A sheet of MoWTe3S was studied in hybrid DFT (HSE06) (remark: doubtful), where its conduction band minimum below the vacuum level equals 3.4 eV.
A (010)-oriented surface of SnSi2Ge3 in Cm (6.1 Å film, hydrogen-capped) was studied in DFT-PBEsol, where its conduction band minimum below the vacuum level equals 3.3 eV.
A (101)-oriented surface of argutite (GeO2) (7.3 Å film) was studied in DFT-PBE, where its conduction band minimum below the vacuum level equals 5.5 eV.
The (010) surface of AlBN2 in Cm (5.3 Å film) was studied in DFT-PBEsol, where its conduction band minimum below the vacuum level equals 3.1 eV.